Crystal & Space group & Case & Method & Remark & Result \\
\hline
Ni3InAl2 & P4/mmm & (101) surface, 11.1 Å film & GGA-PBEsol & - & γ_surf 1.97 J/m² \\
ZrCu2Si2(100) surface & I4/mmm & 9.3 Å thick & r²SCAN & - & calculated energy band gap 0.00 eV \\
Ag2HgGeSe3Te & Cm & Cd dopant on an Ag site, substitution level 1/8 & HSE & doubtful: it includes the strain energy of another functional's geometry & substitution energy E_sub -0.41 eV \\
In2PAs & P-6m2 & - & PET-MAD-S 1.6 (machine-learned potential) & without LO-TO splitting & maximum zone-center phonon frequency (no LO-TO splitting) 203 1/cm \\
Y3Pd3Ag2(10-11) surface & P63/mcm & 11.0 Å thick & HSE & - & electronic density of states near the Fermi level (within about 0.2 eV) 0.474 states/eV per atom \\
FePtCu2 & P4mm & - & MACE-MPA-0 (machine-learned potential) & - & volume 13.2 Å3/atom \\
Rb4Cl3Br & I4/mmm & - & RS-DDH & - & calculated largest gap near EF 7.944 eV; calculated energy gap between occupied and unoccupied states 7.944 eV \\
Pt5Cu2Ga & Pbam & - & GGA-PBEsol & - & Debye temperature from elastic constants 278.9 K \\
Ti2CoAl3 & P63/mmc & - & HSE & doubtful & second-order elastic constant C44 94.10 GPa; VRH Poisson's ratio 0.190 \\
Ga3FeN4 & P-43m & - & MACE-MPA-0 (machine-learned potential) & not the ground state & volume 11.8 Å3/atom \\
BaYMnS4 & P21/m & K dopant on a Ba site, substitution level 1/4 & HSE03 & - & net μ_spin per cell 15 μB; largest local spin magnetic moment μ_spin 3.581 μB \\
CdHg6SeTe4S2 & Cm & - & r²SCAN & - & ρ 7.393 g/cm3; mean nearest-neighbour (NN) spacing 2.662 Å; unit-cell edge length a 32.01 Å; lattice parameter b 4.484 Å; unit-cell parameter c 6.285 Å; ∠(a, c) of the conventional cell 101.2 degrees \\